{"compound": "cubic AgCo5S8", "space_group": "F-43m", "method": "DFT (r2SCAN)", "mean Bader charge (Ag) [e]": 0.45, "mean Bader charge (Co) [e]": 0.81, "mean Bader charge (S) [e]": -0.56}
{"compound": "La2ZnAs4", "space_group": "I-4m2", "method": "DFT (r2SCAN)", "mean Bader charge (La) [e]": 1.63, "mean Bader charge (Zn) [e]": 0.40, "mean Bader charge (As) [e]": -0.91}
{"compound": "tetragonal Hf2Ni2InSb", "space_group": "I-42d", "method": "DFT (r2SCAN)", "mean Bader charge (Hf) [e]": 1.59, "mean Bader charge (Ni) [e]": -1.16, "mean Bader charge (In) [e]": -0.30, "mean Bader charge (Sb) [e]": -0.56}
{"compound": "Ca2CuAlO5", "space_group": "Ima2", "method": "DFT (r2SCAN)", "mean Bader charge (Ca) [e]": 1.59, "mean Bader charge (Cu) [e]": 1.40, "mean Bader charge (Al) [e]": 2.55, "mean Bader charge (O) [e]": -1.43}